Calculated properties

Calculations on the recoil ejection of F from the surface of (100) surface of aluminum, initially bare, with 18.9 fluorine atoms added per square nanometer (outward normal impulse on the fluorine atom, bound to 1 surface aluminum atom and recessed 0.01 Å from the highest atom, recoil energy 9.075 eV, one trajectory in a 1.27 nm² cell at 0 K) with r2SCAN molecular dynamics yield a greatest force pulling the F back of 3.99 eV/Å, a rise of the F at the greatest force of 0.71 Å, an angle of its flight from the normal (as the F comes clear) of 29 degrees, a kinetic energy of its lateral motion (as the F comes clear) of 0.44 eV, a kinetic energy of the slab (as the F comes clear) of 0.60 eV and a largest displacement in the slab (as the F comes clear) of 0.63 Å.

With r2SCAN molecular dynamics, we obtain for the recoil ejection of F from the surface of hydroxylated monoclinic HfO2(001), with 7.6 bridging OH per nm², then modified (OH replaced by F: 0.9 per nm²) (kick along the outward normal to the F atom, which has 2 F-Hf bonds to the surface and lies 0.60 Å below the highest atom, 1.06 nm² cell at 0 K, one trajectory after a recoil of 9.518 eV) (remark: the fragment may still share charge with the slab where its flight was stopped) a greatest force pulling the F back of 2.99 eV/Å, a rise of the F at the greatest force of 0.89 Å, an angle of its flight from the normal (as the F comes clear) of 9 degrees, a kinetic energy of its lateral motion (as the F comes clear) of 0.07 eV, a kinetic energy of the slab (as the F comes clear) of 0.62 eV and a largest displacement in the slab (as the F comes clear) of 0.82 Å.